Within TASK, interstitial O near the interface of amorphous HfO2 on amorphous SiO2 (1.8 Å into the amorphous HfO2 from interface 2, bonded to 4 Hf at charge +2, bonded to 2 Hf + 1 Si at charge -2) (remark: one site in one model; a metastable level in HSE06; includes a wider rearrangement of the stack; the defect moves or rebonds away from this site; not converged with the cell's size; its depth differs with its charge; the same calculation in HSE06 missed its lab check) is found to have an Et − Ev (-1/-2), a-HfO2 of 0.93 eV.